Calculated properties

Compound	System	Functional	Remark	Quadrupole interaction constant C_Q of the ⁷¹Ga nucleus [MHz]
a-InGaZnO$_{4}$ (cooling rate 3 K/ps)	Ga atom (bonded to 5 O at 1.83 to 2.06 Å), defect-free, quenched sample 4	LAK on r2SCAN geometries	such values missed their lab check; a learned potential made the glass	21.2